| crystal | system | method | remark | quadrupole coupling C_Q of ¹⁷O [MHz] |
|---|---|---|---|---|
| amorphous InGaZnO$_4$ | O atom (bonded to 3 In and 1 Ga; 2.25 Å from the defect) at an O vacancy holding two H (charge +2; as one H on metal and a hydroxyl; the missing O was bonded to 2 Ga and 1 Zn; nearest metals Ga at 2.0 Å, Zn at 2.1 Å, Ga at 2.5 Å, Ga at 3.1 Å and In at 3.4 Å) | LAK on r2SCAN geometries | such values missed their lab check; a learned potential made the glass | 1.20 |